We ran r2SCAN on triclinic Lu2NbO5(OH) in P1, no. 1 (spin polarisation off) and found that its density is 8.03 g/cm³ and its cohesive energy is 6.61 eV/atom.
We ran r2SCAN on Ca7Bi2O10 in P2 (no spin) and found that its density is 4.99 g/cm³ and its cohesive energy is 5.16 eV/atom.
We ran r2SCAN+rVV10 on RePN4 in I-4 and found that its density is 4.19 g/cm³ and its cohesive energy is 5.17 eV/atom.
When rhombohedral CsRbO in R3m, no. 160 is calculated with r2SCAN, the density is 4.11 g/cm³, the energy above competing phases is 19 meV/atom and the cohesive energy is 2.49 eV/atom.
We ran r2SCAN on rhombohedral RbSrBr3 in R-3c, no. 167 and found that its density is 3.43 g/cm³ and its cohesive energy is 3.55 eV/atom.
When hexagonal MoBP in P63mc, no. 186 (spin polarisation off) is calculated with r2SCAN, the density is 6.51 g/cm³, the cohesive energy is 4.77 eV/atom and the states at Fermi level is 0.576 per eV per atom.
When hexagonal Y3CHSe2 in P63/mmc, no. 194 is calculated with r2SCAN, the density is 5.55 g/cm³, the energy above competing phases is 5 meV/atom and the cohesive energy is 5.42 eV/atom.
We ran r2SCAN on Cr3Si-type Nb3Al and found that its density is 7.29 g/cm³, its energy above competing phases is 37 meV/atom, its cohesive energy is 5.95 eV/atom and its states at Fermi level is 1.65 per eV per atom. When it is measured, the density is 7.2 g/cm³.